r2SCAN-D4//ωB97X-D3(BJ) predicts that the gas-phase dissociative ionization e⁻ + c-C5F8 → C5F7⁺ (SMILES F[C]1C(F)=C(F)C(F)(F)C1(F)F) + F + 2 e⁻ (parent molecule: octafluorocyclopentene) has a thermochemical threshold energy at 0 K of 12.94 eV.
r2SCAN+rVV10 gives the tetragonal (P42/nmc) phase of HfO₂ doped with Mg on 3.12% of cation sites, with 1.56% of the O sites vacant for charge compensation (clamped to the polar phase's (111) plane at -3% biaxial strain, in its own lowest orientation, one quasi-random Hf31MgO63 cell) (remark: not checked against measurements; the tetragonal cell is distorted, and is tetragonal only on average) a calculated band gap (counting any defect levels) of 4.24 eV.
r2SCAN+rVV10 predicts that a shorted metal-ferroelectric-metal structure of Pca2_1 ZrO₂(001) with Ta-terminated TaN(111) as top and bottom electrodes (8 cation planes thick, rock-salt TaN strained to fit the film, abrupt single-domain model, polarization counted from cubic fluorite, planes counted from the interface that the polarization points away from) (remark: not checked against measurements; an electrode reconstructed) has a mean cation Bader charge in cation plane 1 of 2.34 e, a mean cation Bader charge in cation plane 2 of 2.67 e, a mean cation Bader charge in cation plane 3 of 2.68 e, a mean cation Bader charge in cation plane 4 of 2.68 e, a mean cation Bader charge in cation plane 5 of 2.68 e and a mean cation Bader charge in cation plane 6 of 2.68 e.
HSE06 + transition-state theory with a kT/h prefactor gives an N dangling bond bonded to two Si, close to the interface of Si₂N₂O on (001) Si (4.6 Å into the amorphous Si2N2O from interface 1, total charge 0, reaction: N• + H2 → N-H + H) (remark: one path at one site in one model; not checked against measurements) a log10 of the zero-point-corrected reverse rate per second (at 125 °C) of 7.2 and a log10 of the zero-point-corrected reverse rate per second (at 400 °C) of 9.8.
GGA-PBEsol gives Hf-substituted anatase TiO₂ (1 Hf on Ti sites per 8 formula units) ((001) film at 0% biaxial strain, space group P-42m) (remark: not checked against measurements) a lowest zone-center optical phonon (24-atom cell, no LO-TO splitting) of 56 cm-1 and a highest zone-center optical phonon (24-atom cell, no LO-TO splitting) of 844 cm-1.
r2SCAN+rVV10 gives wz-AlN with a cation-site Lu concentration of 16.7% ((0001) film at -2% biaxial strain, one quasi-random Al40Lu8N48 cell) (remark: not checked against measurements) a static permittivity perpendicular to c (at fixed strain) of 8.38 and a static permittivity along c (at fixed strain) of 10.05.
RPBE ΔSCF on r2SCAN+rVV10 geometries gives a C atom (bonded to 3 F and C) of intact adsorbed CF3COOH on clean TiN(100) surface (coverage 0.86 per nm²) (remark: its lab check passed, but had no case like this; at best metastable, as a reacted form is lower) a core-level C 1s binding energy (from the Fermi level, calibrated to one measured line) of 292.35 eV.
RPA@PBEsol//r2SCAN+rVV10 predicts that TiCl₄(ads) on freestanding ML-MoS₂ (coverage 0.72 per nm², intact) (remark: not checked against measurements) has an adsorption energy (negative if bound) of -0.39 eV.
GGA-PBEsol predicts that the band of the antisymmetric C-H stretch of CH3 bonded to N (the higher in wavenumber of 2 such; 3 modes per cell) at the reacting site before the step O-Hf(C5H5)(NMe2)2* → O-HfH(C5H5)(NMe2)* + MeN=CH2 (earlier: HfCp(NMe2)3 binds at O-H and loses NMe2 as HNMe2) on (101) surface of α-cristobalite SiO₂ with 4.9 Q³ silanols/nm² (1.6 nm² cell) has a mean length of the stretching bonds of 1.103 Å.
rev-vdW-DF2 predicts that N-terminated ε-TaN(101̄1) covered with atomic bromine (1.12 nm² cell) (remark: the surface itself rearranges) has a work function (8.9 per nm²) of 5.34 eV, a mean Bader charge per adsorbate (8.9 per nm²) of -0.48 e, a work function (10.7 per nm²) of 5.39 eV and a mean Bader charge per adsorbate (10.7 per nm²) of -0.47 e.
optB88-vdW//r2SCAN+rVV10 predicts that the reaction [C4H3N]H* + HfCp(NMe2)3 → [C4H3N]Hf(C5H5)(NMe2)2* + HNMe2 (HfCp(NMe2)3 = (cyclopentadienyl)tris(dimethylamido)hafnium) at a full inhibitor layer of pyrrole (bound by pyrrole → C4H4N* + ½ H2; 4.7 per nm²) on bare W(110) slab (1.48 nm² cell) (remark: not checked against measurements) has a reaction energy (from the separated reactants to the adsorbed products) of -0.01 eV and a reaction energy (from the separated reactants to the separated products) of 0.18 eV.
scalar-relativistic r2SCAN predicts that an isolated system of one neutral scandium atom and one neutral silver atom (lowest electronic state found, head-on collision, by centre-of-mass energy) (remark: not checked against measurements) has a distance of closest approach (at 1 eV) of 1.930 Å, a distance of closest approach (at 3 eV) of 1.796 Å, a distance of closest approach (at 10 eV) of 1.569 Å, a distance of closest approach (at 30 eV) of 1.326 Å, a distance of closest approach (at 100 eV) of 1.049 Å and a distance of closest approach (at 300 eV) of 0.815 Å.
PBE0-D3(BJ)//ωB97X-D3(BJ) predicts that GeCl₃(NH₂) → GeCl₃ + NH₂ (gas phase) (remark: not checked against measurements) has a bond dissociation energy at 0 K of 3.41 eV.
ωB97M-V//PBE0-D3(BJ) in PySCF predicts that the gas-phase reaction SiH2Cl2 + H2O → SiH2Cl(OH) + HCl has a reaction enthalpy at 298 K of -8.9 kJ/mol.
r2SCAN on r2SCAN+rVV10 geometries predicts that an N atom (in H7HfIN3Si; bonded to H, Si and Hf) of the adsorbed product of the step Hf-N-H* + SiH2I2 → Hf-N-SiH2I* + HI (earlier: HfCl4 binds at N-H and loses Cl as HCl, then NH3 replaces the grafted group's Cl with NH2, releasing HCl (three times)) on β-Si₃N₄ (0001) with surface densities of 6.0 nm⁻² for NH₂ and 6.0 nm⁻² for NH (coverage 0.67 per nm²) (remark: the product may have lower forms) has a Bader charge of N (ground state) of -1.76 e, a Bader charge of N (with the core hole, counting its charge) of -1.46 e and an adsorbate's gain of Bader electrons with the core hole (which overstates the charge transfer) of 0.17.
RPBE//rev-vdW-DF2 predicts that atomic F adsorbed on Mo/N-terminated β-Mo2N(001) (remark: the same calculation in rev-vdW-DF2 missed its lab check) has an adsorption energy (negative if bound) of -4.89 eV and a formation energy (against HF(g) and H2(g)) of -1.21 eV.
ωB97M-V//PBE0-D3(BJ) gives the gas-phase reaction TaCl4(NEt2) → TaHCl4 + EtN=CHMe (remark: not checked against measurements) a reaction enthalpy at 298 K of 191.8 kJ/mol, a Gibbs energy of reaction at 298 K and 1 bar of 135 kJ/mol, a Gibbs energy of reaction at 500 K and 1 bar of 94 kJ/mol and a Gibbs energy of reaction at 700 K and 1 bar of 53 kJ/mol.
BEEF-vdW on rev-vdW-DF2 geometries gives an ordered monolayer of the phosphonic acid C6H7O3P (R-PO(OH)2 → RPO3H* + ½ H2, R = phenyl) on unmodified tantalum (110) (remark: not checked against measurements; a small difference, which magnifies errors; at one density or more, a proton has passed between the heads, so the equation gives their average form) a reaction energy per added molecule (on going from 4.35 to 5.21 per nm², negative if favourable) of 0.6 eV.
optB88-vdW//rev-vdW-DF2 gives CH₂C(CH)O on Rh(111) (remark: the same calculation in rev-vdW-DF2 missed its lab check) a formation energy (against CH4(g), H2O(g) and H2(g)) of 3.37 eV.
HSE gives wurtzite AlN with Zn on 4.17% of the cation sites and Ta on 2.08% of the cation sites (stress-free, one quasi-random Al45Zn2TaN48 cell) (remark: this method missed its lab check) a calculated band gap (counting any defect levels) of 4.23 eV.
ωB97M-V/SMD//B3LYP-D4 with no outer waters predicts that the aqueous half-reaction [MoOF4(H2O)] + H⁺ + e⁻ ⇌ [MoOF3(HF)(H2O)] (remark: this method missed its lab check; the method's mean absolute error on like measurements is 0.49 V) has a standard reduction potential vs SHE of 0.47 V.
r²SCAN predicts that H interstitial in 1:2:1 (In:Ga:Zn) amorphous In-Ga-Zn oxide (171-atom sample no. 8, Fermi level at the conduction band minimum, against ½H2) (remark: a learned potential made the glass; not checked against measurements) has a formation energy at the most stable site (charge +1) of -1.24 eV and a formation energy at the most stable site (charge -1, counting only the hydride at -1) of -0.02 eV.
r2SCAN+rVV10 gives wz-AlN with a cation-site Y concentration of 16.7% ((0001) film at 0% biaxial strain, one quasi-random Al40Y8N48 cell, single domain) (remark: not checked against measurements) a piezoelectric constant e33 of 1.79 C/m², a piezoelectric constant e31 of -0.74 C/m², a piezoelectric constant e15 of -0.40 C/m² and a piezoelectric constant e31,f of a clamped film of -1.47 C/m².
ωB97M-V/SMD//B3LYP-D4 with 12 explicit outer waters and a learned potential's vibrations gives the aqueous conversion of [Ti(C4H6NO4)(OH)3(H2O)] (octahedral, singlet, ligand bound by 1 amine N and 1 carboxyl O, protonated at carboxyl O) to [Ti(C4H5NO4)(OH)2(H2O)] (octahedral, singlet, ligand bound by 1 amine N and 2 carboxyl O) (balanced by liquid water; ligand, in any protonation state: L-aspartate) (remark: not checked against measurements; unsure by about 10 kJ/mol) a standard Gibbs energy change at 25 °C of 6.0 kJ/mol.